First-principles data

Ni substituting for Al at the coincidence interface of Al-terminated θ-CuAl2(001) with O-terminated α-quartz SiO2(0001), substituting for Al 1.7 Å from the interface plane, one solute atom per 1.08 nm², matched at 3:5 surface cells, rotated by 15°, SiO2 strained by 3.5% and -0.4% by r2SCAN (remark: not checked against measurements; an idealized interface, with no sites tried inside the SiO2; the partner has distorted; may depend strongly on the coverage; the solute relaxes over 1 Å off that site) => segregation energy relative to a substitutional site in bulk CuAl2 (negative = favorable segregation) -0.79 eV
Co in place of Al at the coincident-lattice interface between the Al-terminated (001) face of θ-CuAl2 and the Ta-terminated (0001) face of WC-type TaN, most open Al site, solute density 1/1.08 nm⁻², coincidence cell 3:15, twist 15°, ε(TaN) = 0.1%, -3.7% by r2SCAN (remark: not checked against measurements; an idealized interface, with no sites tried inside the TaN; a lower, rearranged form isn't counted) => segregation energy relative to a substitutional site in bulk CuAl2 (negative = favorable segregation) -0.35 eV